DFT (PBEsol) predicts that orthorhombic COZr2 in Imma has a density of states within about 0.4 eV of the Fermi level of 0.316 states/eV per atom.
DFT (PBEsol) gives monoclinic C2SiW in Pm (uniaxially strained by +1.5% along [010]) a density of states within about 0.4 eV of the Fermi level of 0.353 states/eV per atom.